Sb2Te3, sheet, +4% uniaxial strain in its plane, at right angles to a shortest lattice vector by GGA-PBE => E_vac − E_CBM 3.91 eV
Mn2NCl (space group P3m1), no spin by GGA-PBE => electronic density of states near the Fermi level (within about 0.2 eV) 1.231 states/eV per atom, average Fermi velocity 0.972 10⁵ m/s, ΔE vs. FM start 437.3 meV per Mn atom
O4TiV (space group P21/c, #14), +1.5% biaxial strain in the (001) plane by WC => calculated bandgap energy 0.00 eV
spinel In2O4Zn by GGA-PBE => cell volume per atom 13.3 Å³ per atom
GeSb2S4 (space group R-3m) by rVV10 => cell volume per atom 23.4 Å³ per atom
O6Sr2TiZr (space group P4/mmm, #123) by MACE-MPA-0 (machine-learned potential) => heat of formation -3.31 eV/atom
NaInO2 (space group R-3m) by GGA-PBE (remark: doubtful) => directionally averaged hole effective mass (harmonic mean) 1.504 mₑ
rock-salt AgCl, +2.4% biaxial strain in the (111) plane, other dimensions held by GGA-PBE => strain-induced change in total energy 6.009 meV atom⁻¹, mean in-plane stress (negative in compression) 1.884 GPa
Nb2O5 (space group Pmmn, #59), -2% uniaxial strain along [001] by HSE06@PBE => calculated min. direct gap 4.568 eV [lab value: unstrained Nb2O5 (orthorhombic, Pbam): band gap = 3.5 eV]
Ge4SSeTe2 (space group Cm) by rev-vdW-DF2 => directionally averaged hole effective mass (harmonic mean) 0.309 mₑ, configurational energy relative to the ordered Pm structure containing 33% unlike pairs 1.831 meV atom⁻¹
sc As by WC => electronic density of states near the Fermi level (within about 0.2 eV) 0.441 states/eV per atom, average Fermi velocity 15.84 10⁵ m/s
Cd3PtSe3Te (space group P4/mmm, #123) by GGA-PBEsol => heat of formation -0.27 eV/atom